surface-bound AlH2(MeNC(Me)NMe) on Ir(111), Me-amd: N,N'-dimethylacetamidinate by rev-vdW-DF2 (remark: a bond is so stretched that an adsorbate may be little more than its pieces) -> change in zero-point energy upon adsorption 0.05 eV, net atoms-in-molecules (AIM) charge of the adsorbate 1.15 e, ΔWF on adsorption, 1.03 nm² per adsorbate -1.90 eV, wavenumber of the stiffest harmonic adsorbate mode 3058 1/cm
Ru(hfac)2(CO)2 adsorbed on Ru(0001), hfac: hexafluoroacetylacetonate by rev-vdW-DF2 -> change in zero-point energy upon adsorption -0.14 eV, net atoms-in-molecules (AIM) charge of the adsorbate -1.81 e, ΔWF on adsorption, 1.59 nm² per adsorbate 0.22 eV, wavenumber of the stiffest harmonic adsorbate mode 3057 1/cm
SiCl4 adsorbed on Ni/Si-terminated NiSi(111) by rev-vdW-DF2 -> change in zero-point energy upon adsorption 0.02 eV, net atoms-in-molecules (AIM) charge of the adsorbate -0.04 e, ΔWF on adsorption, 1.16 nm² per adsorbate -0.16 eV, wavenumber of the stiffest harmonic adsorbate mode 595 1/cm
RuCl2(CO)3 adsorbed on Al-terminated RuAl(100) by rev-vdW-DF2 (remark: some starts fell apart, so it may be short-lived) -> change in zero-point energy upon adsorption -0.02 eV, net atoms-in-molecules (AIM) charge of the adsorbate -1.85 e, ΔWF on adsorption, 1.07 nm² per adsorbate 0.90 eV, wavenumber of the stiffest harmonic adsorbate mode 2021 1/cm
AlH2(acac) adsorbed on Al/Sc-terminated Al3Sc(111), acac: acetylacetonate by rev-vdW-DF2 -> change in zero-point energy upon adsorption -0.03 eV, net atoms-in-molecules (AIM) charge of the adsorbate -1.69 e, ΔWF on adsorption, 1.16 nm² per adsorbate -0.56 eV, wavenumber of the stiffest harmonic adsorbate mode 3070 1/cm
C2H6/NiAl(110) with mixed Al/Ni termination by rev-vdW-DF2 -> change in zero-point energy upon adsorption 0.01 eV, net atoms-in-molecules (AIM) charge of the adsorbate -0.05 e, ΔWF on adsorption, 0.94 nm² per adsorbate -0.08 eV, wavenumber of the stiffest harmonic adsorbate mode 3004 1/cm
H2 on Si-terminated TaSi2(10-12) by rev-vdW-DF2 -> change in zero-point energy upon adsorption 0.03 eV, net atoms-in-molecules (AIM) charge of the adsorbate -0.01 e, ΔWF on adsorption, 1.53 nm² per adsorbate 0.00 eV, wavenumber of the stiffest harmonic adsorbate mode 4264 1/cm
atomic I adsorbed on N/Ti-terminated TiN(100) by rev-vdW-DF2 -> change in zero-point energy upon adsorption 0.01 eV, net atoms-in-molecules (AIM) charge of the adsorbate -0.62 e, ΔWF on adsorption, 1.07 nm² per adsorbate 1.18 eV, wavenumber of the stiffest harmonic adsorbate mode 108 1/cm
SiHCl3 on Si-terminated NbSi2(10-12) by rev-vdW-DF2 (remark: some starts fell apart, so it may be short-lived) -> change in zero-point energy upon adsorption 0.02 eV, net atoms-in-molecules (AIM) charge of the adsorbate -0.04 e, ΔWF on adsorption, 1.53 nm² per adsorbate -0.26 eV, wavenumber of the stiffest harmonic adsorbate mode 2236 1/cm
AlBr2I adsorbed on Al-terminated Al3Ti(110) by rev-vdW-DF2 -> change in zero-point energy upon adsorption 0 eV, net atoms-in-molecules (AIM) charge of the adsorbate -1.20 e, ΔWF on adsorption, 1.4 nm² per adsorbate 0.52 eV, wavenumber of the stiffest harmonic adsorbate mode 296 1/cm
CH2CCH2 adsorbed on Al-terminated θ-CuAl2(001) by rev-vdW-DF2 -> change in zero-point energy upon adsorption 0.07 eV, net atoms-in-molecules (AIM) charge of the adsorbate -1.60 e, ΔWF on adsorption, 1.46 nm² per adsorbate -0.14 eV, wavenumber of the stiffest harmonic adsorbate mode 3035 1/cm
SiHCl3 adsorbed on the Ni(111) surface by rev-vdW-DF2 (remark: some starts fell apart, so it may be short-lived) -> change in zero-point energy upon adsorption 0.01 eV, net atoms-in-molecules (AIM) charge of the adsorbate -0.03 e, ΔWF on adsorption, 0.85 nm² per adsorbate -0.74 eV, wavenumber of the stiffest harmonic adsorbate mode 2231 1/cm